Calculated properties

At the ωB97X-D3(BJ) level, gaseous Sn(NHMe)4⁻ (doublet, anion of: tetrakis(methylamido)tin) shows a Hirshfeld charge on the Sn atom of 0.37 e, a least positive Hirshfeld charge on one methylamido ligand of -0.35 e, a most positive Hirshfeld charge on one methylamido ligand of -0.34 e, a Hirshfeld spin population on the Sn atom of 0.47, a lowest Hirshfeld spin population on one methylamido ligand of 0.02 and a highest Hirshfeld spin population on one methylamido ligand of 0.24.